DFT results

## O vacancy in amorphous In–Ga–Zn–O with a cation ratio In:Ga:Zn of 3:1:1, 168-atom sample no. 1
HSE06 + transition-state theory with r2SCAN prefactors results
remark: a learned potential made the glass; not checked against measurements
log10 of the defect's diffusivity in cm²/s (charge +2, at 100 °C): -20.4
log10 of the defect's diffusivity in cm²/s (charge +2, at 200 °C): -16.1
log10 of the defect's diffusivity in cm²/s (charge +2, at 300 °C): -13.3
log10 of the defect's diffusivity in cm²/s (charge +2, at 400 °C): -11.4